{"compound": "Rh5Pt3", "space_group": "Cmmm, #65", "method": "DFT (r2SCAN)", "mean Bader basin volume (Rh) [Å³]": 13.5, "mean Bader basin volume (Pt) [Å³]": 15.6}
{"compound": "Sr2Ge3O8", "space_group": "P2_1/c, #14", "method": "DFT (r2SCAN)", "hole mass (at 23° from [101]) [m_e]": 11}
{"compound": "Rb2MgThSe4", "space_group": "P2/m, #10", "method": "hybrid DFT (HSE06)", "calculated least direct gap [eV]": 2.63, "calculated band gap with spin-orbit coupling [eV]": 2.56, "calculated least direct gap with spin-orbit coupling [eV]": 2.56}
{"compound": "Ba3Si2N4", "space_group": "Imma, #74", "method": "DFT (r2SCAN)", "resistivity times mean free path along worst axis [×10⁻¹⁶ Ω m²]": 242}
{"compound": "Mg6RuGa2", "space_group": "P-62m, #189", "method": "DFT (r2SCAN)", "magnetisation [T]": 0.062, "spin polarisation at Fermi level [%]": 2}
{"compound": "ZnMn3O6", "space_group": "P2_1/c, #14", "method": "r2SCAN+U", "field gradient Vzz (Zn) [×10²¹ V/m²]": 14.7, "field gradient's asymmetry (Zn)": 0.86, "quadrupole coupling size (Zn) [MHz]": 43.4, "highest NQR line (Zn) [MHz]": 11.8}
{"compound": "C14H15N3O", "space_group": "P21", "method": "hybrid DFT (HSE06)", "calculated least direct gap [eV]": 4.53, "calculated band gap with spin-orbit coupling [eV]": 4.44}
{"compound": "CaNi(SeO4)2", "space_group": "R-3, #148", "method": "r2SCAN+U shifted to the HSE06 gap", "onset of direct absorption at 1 per μm [eV]": 5.63, "calculated onset above band gap [eV]": 0.63, "onset of direct absorption at 10 per μm [eV]": 5.98, "direct absorption at 589 nm [per μm]": 0.00, "efficiency of an ideal solar cell 0.5 μm thick by direct absorption [%]": 0.0}
{"compound": "Cs2PuCl4", "space_group": "I4/mmm, #139", "method": "hybrid DFT (HSE06)", "calculated least direct gap [eV]": 0.88}
{"compound": "Sc3PTe2", "space_group": "C2/c, #15", "method": "DFT (r2SCAN)", "reflectance (450 nm) [%]": 32, "reflectance (550 nm) [%]": 27, "reflectance (633 nm) [%]": 23, "reflectance (650 nm) [%]": 23}
{"compound": "CrIr8", "space_group": "I4/mmm, #139", "method": "DFT (r2SCAN)", "states at the Fermi level [per eV per atom]": 0.78}
{"compound": "Ti2CuIn", "space_group": "P4/mmm, #123", "method": "DFT (r2SCAN)", "formation energy [eV per atom]": -0.17}
{"compound": "Cu4Au3Zn4", "space_group": "Immm", "method": "DFT (r2SCAN)", "electrons per atom (filled shells, Cu 3d)": 9.8, "band centre from the Fermi level (filled shells, Cu 3d) [eV]": -2.93, "electrons per atom (filled shells, Au 5d)": 9.7, "band centre from the Fermi level (filled shells, Au 5d) [eV]": -5.07, "electrons per atom (filled shells, Zn 3d)": 10, "band centre from the Fermi level (filled shells, Zn 3d) [eV]": -7.81}
{"compound": "UPCl10", "space_group": "P-1, #2", "method": "r2SCAN+rVV10", "field gradient Vzz (P) [×10²¹ V/m²]": -0.21, "field gradient's asymmetry (P)": 0.65}
{"compound": "Sc5HfAs6", "space_group": "C2/m, #12", "method": "DFT (r2SCAN)", "remark": "metallic, and in good metals electrons carry most of the heat", "bulk over shear modulus": 1.47, "longitudinal sound speed [km/s]": 5.69, "transverse sound speed [km/s]": 3.40, "mean sound speed [km/s]": 3.76, "Debye temperature [K]": 411, "minimum lattice thermal conductivity [W/(m K)]": 0.93}
{"compound": "FrOH·H2O", "space_group": "Amm2, #38", "method": "DFT (r2SCAN)", "electron density of states mass [m_e]": 0.35, "effective density of conduction states at 300 K [per cm³]": 5.3e+18, "distance to the next conduction band [eV]": 1.03, "hole mass [m_e]": 3.1, "hole density of states mass [m_e]": 2.9, "effective density of valence states at 300 K [per cm³]": 1.2e+20}
{"compound": "Ba3GaBi3", "space_group": "Cmce, #64", "method": "r2SCAN+rVV10", "energy above hull [meV/atom]": 0.0, "cohesive energy [eV/atom]": 3.46, "density [g/cm³]": 6.56, "formation energy with spin-orbit coupling [eV/atom]": -0.979}
{"compound": "BaLaPd2Ga2", "space_group": "P-3m1, #164", "method": "DFT (r2SCAN)", "elastic constant (C11) [GPa]": 90.5, "elastic constant (C12) [GPa]": 68.6, "elastic constant (C13) [GPa]": 49.6, "elastic constant (C33) [GPa]": 61.5, "elastic constant (C44) [GPa]": 10.6, "elastic constant (C14) [GPa]": -1.6}
{"compound": "Cu15Nb2V3Se20", "space_group": "P-42m, #111", "method": "DFT (r2SCAN)", "r2SCAN gap without the coupling [eV]": 1.02}
{"compound": "NiRh4ZnGa2", "space_group": "P4/mmm, #123", "method": "DFT (r2SCAN)", "volume [Å³ per atom]": 13.2}
{"compound": "KFeNp2S4", "space_group": "Cmcm", "method": "DFT (r2SCAN)", "volume [Å³ per atom]": 23.9}
{"compound": "LaZnTl", "space_group": "P6_3/mmc, #194", "method": "DFT (r2SCAN)", "colour CIELAB (L*)": 77, "colour CIELAB (a*)": 0.00, "colour CIELAB (b*)": 4, "colour CIELAB (C*)": 4}
{"compound": "TiAg2Zn4", "space_group": "Cmmm, #65", "method": "DFT (r2SCAN)", "magnetisation [T]": 0.11, "spin polarisation at Fermi level [%]": 13}
{"compound": "U2OsAl3", "space_group": "P6_3/mmc, #194", "method": "DFT (r2SCAN)", "magnetic moment [μB per atom]": 0.95}